Computed values

the Bethe-Salpeter equation for an X-ray absorption spectrum (on r2SCAN's bands) predicts that magnesite (magnesium carbonate) (R$\bar{3}$c, #167) has a C K-edge XANES first-peak cross section (BSE) of 9.00 Mb.